First-principles data

With LC-ωPBE-D3(BJ)/SMD//B3LYP-D4, we obtain for the aqueous oxidation of the Si-Si bond of SiH(SiH3)F-SiH3 (a cluster model of silicon) by H2O2 with HF (3 further explicit waters, etchant at 1 mol/L, its parts already together, multistep oxidation) (remark: this method missed its lab check; the change with temperature is unreliable) a log10 of the Eyring rate per bond in s⁻¹ (80 °C, 1 mol/L of preassociated etchant) of -3.1.
Calculations on K on Ga's site in zinc-blende GaP in F-43m with G₀W₀@r2SCAN + r2SCAN relaxation energies (remark: not converged with the cell's size; not checked against measurements) yield a transition level above valence band (0/-1) of 0.99 eV and a transition level above valence band (-1/-2) of 1.36 eV.
Calculations on polar orthorhombic (Pca21) HfO2 with Be on 3.12% of the cation sites and compensating vacancies on 1.56% of the O sites ((111) film at +2% biaxial strain, one quasi-random Hf31BeO63 cell, lowest unconstrained path found for polarization reversal in 32 formula units) with LDA (remark: not checked against measurements) yield a switching barrier of 34.4 meV per formula unit.
Calculations on Mg on Si's site next to Mg on Si's site in α-quartz SiO2 in P3221 (charge -1, spin 1/2, about C1 symmetry, nucleus: O with 1 Si at 1.56 Å and 1 Mg at 1.88 Å, 2.49 Å from the atom with the most spin) with DD-PBE0 on HSE06 geometries yield an isotropic ¹⁷O hyperfine coupling a of -13.7 MHz, an axial ¹⁷O hyperfine coupling b (A∥ = a + 2b) of -4.64 MHz, a quadrupole coupling eQVzz/h of ¹⁷O of -2.33 MHz and a net spin on the atom (in its Voronoi cell) of 0.024 electrons.